Simulation summary

Calculations on Al on Si's site next to interstitial C in 4H-SiC (P63mc) (4H polytype, charge 0, spin 1/2, on the quasi-cubic site of Si, about Cs symmetry, nucleus: C with 4 Si at 1.88 to 1.91 Å, 2.72 Å from the atom with the most spin, mean of 2 alike) with PBEsol on HSE06 geometries yield an A_iso(¹³C) of 46.0 MHz, a dipolar part of the ¹³C hyperfine interaction, (A∥ − A_iso)/2 of 3.92 MHz and a ∫(ρ↑ − ρ↓) dV over the atom's Voronoi cell of 0.043 electrons.